Crystal  Space group  System  Theory  Substitution energy E_sub [eV]
Pt2Bi3Te  P-3  Pd substituting for Pt (next to 6 Bi), 1 in 12  PET-MAD-S 1.6 (machine-learned potential)  0.24